Formula, Method, Remark, Hopping diffusion barrier along the second easiest direction [eV]
Pd adatom on bare GaAs(110), r2SCAN+rVV10, "this method missed its lab check on barriers; it lies within the top layers, so is no ordinary adatom; the saddle lies beneath the surface", 1.082
a single N adatom on bare anatase TiO2(101), r2SCAN+rVV10, this method missed its lab check on barriers; it may desorb before it hops, 2.641
Na adatom on bare InP(110), r2SCAN+rVV10, this method missed its lab check on barriers, 0.627